Simulation summary

At the PBEsol level, NaCl-type HfC shows a compression modulus of 256 GPa. When it is measured, the bulk modulus is 241 GPa (298 K).